DFT results

Sn7Pb (P-43m, no. 215) was studied in PBEsol+D3(BJ), where its density of states N(E) averaged over approximately E_F ± 0.4 eV equals 0.125 states/eV per atom.
Within HISS, ordered Pd5Zn0.5Hg0.5 (C2/m, no. 12) is found to have a density of states N(E) averaged over approximately E_F ± 0.4 eV of 0.688 states/eV per atom and an excess enthalpy over a mechanical mixture of C2/m Pd5Zn and C2/m Pd5Hg of -0.172 meV per atom.
Within SCAN+rVV10, V5NbC2N4 (Amm2, no. 38) is found to have a density of states N(E) averaged over approximately E_F ± 0.4 eV of 0.328 states/eV per atom.
WGe5C6 (C222, no. 21) (under 12 GPa pressure) was studied in v2-sregTM, where its density of states N(E) averaged over approximately E_F ± 0.4 eV equals 0.332 states/eV per atom.
HfSc3Ti4P4 (I4mm, no. 107) was studied in DFT-r2SCAN, where its density of states N(E) averaged over approximately E_F ± 0.4 eV equals 0.668 states/eV per atom, its highest zone-center phonon frequency of the computed cell equals 376.6 cm⁻¹ and its excess enthalpy over a mechanical mixture of P4/nmm ScTiP and P4/nmm HfTiP equals -1.169 meV per atom.
Mo2Ru2CoIrSi6 (Fmm2) was studied in DFT-HSE06, where its density of states N(E) averaged over approximately E_F ± 0.4 eV equals 0.327 states/eV per atom.
TaNb2W3 (P4/mmm, no. 123) was studied in DFT-PBEsol, where its density of states N(E) averaged over approximately E_F ± 0.4 eV equals 0.718 states/eV per atom and its highest zone-center phonon frequency of the computed cell equals 251.2 cm⁻¹.
HfNb2Au9 (P-3m1, no. 164) (keeping the Nb2VAu9 lattice) was studied in rVV10 (remark: doubtful: a missing or small moment may come from starting with too little spin, or none), where its density of states N(E) averaged over approximately E_F ± 0.4 eV equals 1.419 states/eV per atom.
Within rMS-RPBEl, SrAg4Zn (P-6m2) (remark: doubtful) is found to have a density of states N(E) averaged over approximately E_F ± 0.4 eV of 0.368 states/eV per atom.
Pt4TeS3Se4 (Cm, no. 8) was studied in HSE06+D3(BJ) (remark: doubtful: it relaxed to a cell whose proportions differ from the given one's by over 8%), where its density of states N(E) averaged over approximately E_F ± 0.4 eV equals 0.164 states/eV per atom and its excess enthalpy over a mechanical mixture of P2/m PtSSe and P2/m PtTeSe equals 12.82 meV per atom.
Within DFT-HSE06, Nb6InBi (Pm-3, no. 200) is found to have a density of states N(E) averaged over approximately E_F ± 0.4 eV of 0.892 states/eV per atom and an excess enthalpy over a mechanical mixture of Pm-3n Nb3In and Pm-3n Nb3Bi of 2.916 meV per atom.
SrCaRu2Ge2 (P4mm) was studied in HSEsol, where its density of states N(E) averaged over approximately E_F ± 0.4 eV equals 0.236 states/eV per atom.